- LaHgTl [P63mc]: DFT-PBE magnetization M 0.0 Bohr magnetons per atom
- half-Heusler ErNiSb: DFT-PBE (remark: 4f moments left out) magnetization M 0.0 Bohr magnetons per atom
- CsAuCl₆ (cesium gold chloride) [R-3m, #166]: r²SCAN+rVV10 magnetization M 0.0 Bohr magnetons per atom
- Sb₂O₂S [I4/mmm, #139]: DFT-r2SCAN magnetization M 0.0 Bohr magnetons per atom
- C₂N₄TeS [Pc, #7]: r²SCAN+D4 magnetization M 0.0 Bohr magnetons per atom
- Hg₅Ga₂Br₈ (mercury gallium bromide) [P-1, #2]: r²SCAN+rVV10 magnetization M 0.0 Bohr magnetons per atom
- Au₂PS₂ [C2/m, #12]: r²SCAN+rVV10 magnetization M 0.0 Bohr magnetons per atom
- OsSbP [P2₁/c, #14]: r²SCAN+rVV10 magnetization M 0.0 Bohr magnetons per atom
- Ti₂VH₇ (titanium vanadium hydride) [Cmcm, #63]: DFT-r2SCAN magnetization M 0.1 Bohr magnetons per atom
- Mn₂FeCl₆ (manganese iron chloride) [P2₁2₁2, #18]: r²SCAN+U magnetization M 0.0 Bohr magnetons per atom
- Ba₄FeO₅ (barium iron oxide) [Pmmm, #47]: r²SCAN+U magnetization M 0.0 Bohr magnetons per atom
- Sr₂Lu₆O₁₁ (strontium lutetium oxide) [Cmcm, #63]: DFT-HSE06 magnetization M 0.0 Bohr magnetons per atom
- P3N5H4Br6 [Cm]: r²SCAN+D4 magnetization M 0.0 Bohr magnetons per atom
- Ti₆ZnGe (titanium zinc germanide) [P-6m2, #187]: DFT-r2SCAN (remark: the magnetic order is undecided) magnetization M 0.0 Bohr magnetons per atom
- GdSeI [Pmmn, #59]: r²SCAN+rVV10 magnetization M 0.0 Bohr magnetons per atom
- Ca₂La₂InI₅ (calcium lanthanum indium iodide) [C2/m, #12]: optB86b-vdW magnetization M 0.0 Bohr magnetons per atom